DFT results

According to r²SCAN+rVV10, ordered Mg₀.₅Cd₀.₅Te (space group Pmc2₁) has an RMS atomic displacement (Te, a axis, 298 K) of 0.133 Å, a u_rms(Te) along b at 298 K of 0.134 Å and an rms displacement of Te along c at 298 K of 0.134 Å. At the r²SCAN and r²SCAN+rVV10 level, K₂CuVS₄ (space group Fddd) shows an optical permittivity ε_opt of 4.85, an ε_ion of 2.78, a real part of the refractive index of 2.20, a birefringence of 0.479, a normal-incidence reflectance below the band gap of 0.141 and an electronic polarizability αe of 25.7 Å³ per formula unit. At the r2SCAN meta-GGA level, Ga(NH₃)F₃ (space group Aem2) shows a refractive index for polarisation parallel to the a-axis of 1.507, an index of refraction for b-polarized light of 1.514 and a nc of 1.515. At the r²SCAN+rVV10 level, Ba₆PdS₅ (space group C2/m) (at 300 K) shows a lattice heat conductivity of 4.0 W/(m K), an isotopically pure lattice thermal conductivity of 4.0 W/(m K), a lattice thermal conductivity including grain-boundary scattering (100 nm grains) of 2.2 W/(m K), a lattice heat diffusivity of 3.3 mm²/s, a constant-volume heat capacity of 1.22 MJ/(m³ K) and a specific-heat-weighted anharmonic phonon linewidth in percent of frequency of 2.0.